First-principles data

crystal & symmetry & system & functional & result & expt. \\
\hline
Y2RhIrZn & Imm2 & - & r2SCAN & mean atoms-in-molecules (AIM) charge on Y 1.66 e; mean atoms-in-molecules (AIM) charge on Rh -1.42 e; mean atoms-in-molecules (AIM) charge on Ir -1.86 e; mean atoms-in-molecules (AIM) charge on Zn -0.04 e & - \\
Mg2Rh5GeB2 & #127 & - & r2SCAN & unscreened Drude plasma energy 2.87 eV; solar absorptance of an opaque sample 48 %; T_lum (film thickness 10 nm) 27 %; average imaginary part of the interband relative permittivity (800–2500 nm) 32 & - \\
Mg3Cr2Si3O12 & Ia-3d & - & r2SCAN+U & absolute value of eQV_zz/h at the oxygen nucleus 3.48 MHz; highest nuclear quadrupole resonance frequency of oxygen 0.995 MHz & - \\
Sc3AsP2 & #164 & - & r2SCAN & mean atoms-in-molecules (AIM) charge on Sc 1.70 e; mean atoms-in-molecules (AIM) charge on As -1.63 e; mean atoms-in-molecules (AIM) charge on P -1.73 e & - \\
BaMnCl4 & #141 & - & r2SCAN+U+rVV10 shifted to the HSE06 gap & refractive index at 589 nm (E ⊥ c) 1.66; refractive index n in the crystallographic c direction at λ = 589 nm 1.69 & - \\
Y5CuTe4 & #87 & - & r2SCAN+rVV10 & reflectance at 450 nm 27 %; reflectance at 550 nm 28 %; reflectance at 633 nm 33 %; reflectance at 650 nm 33 % & - \\
Sr3EuIrO6 & R-3c & 193Ir Mössbauer spectrum & r2SCAN & iridium isomer shift referenced to metallic iridium -1.53 mm/s & - \\
RbKNaF4 & #36 & - & r2SCAN & average electron effective mass 11.00 m_e & - \\
Yb2BeSi2O7 & #113 & - & r2SCAN & minimum Si–O interatomic distance 1.60 Å; minimum Be–O interatomic distance 1.65 Å; minimum Yb–O interatomic distance 2.37 Å & - \\
Sr(BrO3)2·H2O & #15 & - & r2SCAN & energy above the hull (EAH) 89 meV atom⁻¹; energy of cohesion 3.23 eV atom⁻¹; density ρ 3.80 g/cm³ & density = 3.773 g/cm³ \\
Sc2IrPdAl4 & Amm2 & - & r2SCAN & volume-specific absorption cross-section σ_abs/V of a small sphere in H₂O (400–700 nm) 19 μm²/μm³; volume-specific absorption cross-section σ_abs/V of a small sphere in H₂O (700–1350 nm) 5.5 μm²/μm³ & - \\
Y2CuAu & #11 & - & r2SCAN & imaginary part of the interband dielectric function at 3 eV 5.9; imaginary part of the interband dielectric function at 5 eV 4.1 & - \\